First-principles data

Within revPBE, InAu2Sb in P-6m2 is found to have an average DOS within approximately ±0.2 eV of the Fermi level of 0.358 states/eV per atom and an average band velocity magnitude at E_F of 9.436 10⁵ m/s.
spinel CuCo2O4 was studied in DFT (PBE), where its mean atomic volume equals 10 Å³/atom.
PbFCl-type BaFCl was studied in GLLB-SC, where its calculated minimum direct band gap equals 9.580 eV.
Cd2AsCl in #156 (+1.2% biaxial strain parallel to (0001)) was studied in PW91, where its mean atomic volume equals 31 Å³/atom.
rhombohedral Sb in #166 (under +6.75% shear between [0001] and [1-100]) was studied in DFT (LDA) (remark: doubtful: the k-mesh, or the interpolation on it, may be too coarse), where its average DOS within approximately ±0.2 eV of the Fermi level equals 0.123 states/eV per atom.
Within GFN1-xTB (tight binding), ordered Al0.25Ga0.75N in #8 (Cm-type order, 46% pairs of dissimilar atoms) is found to have a ΔE relative to the Cm ordered structure (42% unlike pairs) of -0.970 meV per atom.
Within PET-OMAD-S (machine-learned potential), Zn2SnO4 in #55 is found to have a mean atomic volume of 12 Å³/atom.
LaLuCO in R3m was studied in DFT (PBE), where its mean atomic volume equals 17 Å³/atom.